Computed values

* Cu4P6N12O (I-43m, #217): MN15-L net moment 0.17 μB/atom
* CeReIn5 (P4/mmm, #123): DFT (LDA) net moment 0.03 μB/atom
* RbReF6 (Fm-3m, #225): DFT (LDA) net moment 0.25 μB/atom
* IrNiPd4 (Amm2, #38), +1.5% (001) biaxial strain: DFT-r2SCAN net moment 0.49 μB/atom
* Mn2NbB4 (Immm, #71): MS-B86bl net moment 0.59 μB/atom
* CrMnO3 (Pna2_1, #33): DFT-r2SCAN net moment 1.40 μB/atom
* ZrV2Te4 (Cm, #8): DFT-PBEsol net moment 0.01 μB/atom
* MnTi2Se4 (C2/m, #12), all spins aligned parallel: DFT-HSE06 net moment 0.43 μB/atom
* CaRuPb2O6 (R-3, #148), ordered R-3 structure with 57% unlike-atom pairs: DFT-r2SCAN net moment 0.20 μB/atom
* V5P6 (Cmmm, #65): DFT-PBEsol net moment 0.08 μB/atom
* IrNi5CuPd (Immm, #71): DFT-PBEsol (remark: doubtful) net moment 0.26 μB/atom
* Mn6FeInO2 (Fm-3m, #225): BLYP net moment 2.22 μB/atom
* PrRhSi (P4/nmm, #129), at the lattice parameters of PrCoSi: DFT-PBEsol net moment 0.75 μB/atom
* gamma-elemental iron, -1.5% strain applied along the [110] axis: AM05 net moment 2.36 μB/atom; vs observed: Fe (fcc, Fm-3m): saturation moment per atom = 2.5 μB (film, metastable fcc, epitaxial, high-spin, lattice constant 3.65 A)
* Co6PdRu (Pmm2): PBEsol+SOC net moment 1.24 μB/atom
* CoNi2O4 (Fd-3m), on the lattice of CoFe2O4: DFT-r2SCAN net moment 0.71 μB/atom
* Li2GaMnSe4 (P2/m, #10), alternating spin-up and spin-down (100) planes: DFT-PBEsol net moment 0.00 μB/atom
* KCdCoF6 (Imma, #74): DFT-r2SCAN net moment 0.00 μB/atom
* Fe4IrCoSi2 (P-4m2, #115): DFT-r2SCAN net moment 1.30 μB/atom
* NbCo3Zn2 (P4/mmm, #123): DFT-PBEsol net moment 0.02 μB/atom
* W2VS4Te2 (P3m1, #156): r²SCAN+D3(BJ) net moment 0.11 μB/atom
* Na2MnF6 (P-31m, #162), alternating spin-up and spin-down (11-20) planes: DFT (LDA) net moment 0.00 μB/atom
* Pt4Ni4Ga (I4/mmm): HSEsol net moment 0.46 μB/atom
* YMnRh2 (P4/mmm, #123): SCAN net moment 1.19 μB/atom
* UIr3B2 (P6/mmm, #191), +1% strain applied along the [0001] axis: DFT-r2SCAN net moment 0.34 μB/atom
* BiFeO3 (P4mm), +3% uniaxial strain along [100], other dimensions held: r²SCAN+rVV10 net moment 0.00 μB/atom; vs observed: BiFeO3 (perovskite): saturation moment per atom = 0.01 μB (in a saturating field, 5 K, weak ferromagnetism of canted antiferromagnet, epitaxial film, SQUID magnetometry)
* Co3NiAl4 (Im-3m, #229), at the lattice parameters of Co3PtAl4: MS-B86bl net moment 0.23 μB/atom
* TaFe6Ga (P4/mmm, #123): WC net moment 1.41 μB/atom
* CaRhCoP2 (I-4m2, #119), (100)-plane biaxial strain: +1.5%, cell clamped out of plane: BLYP net moment 0.15 μB/atom
* UPtAs2 (P4/nmm, #129): PBEsol+SOC net moment 0.20 μB/atom
* Co2Pt5Ni3 (C2/m), -0.8% biaxial strain in the (001) plane: DFT-PBEsol net moment 0.77 μB/atom
* Mn2IrCo2PdGa2 (P-4m2, #115), at 2 GPa: TASK net moment 1.25 μB/atom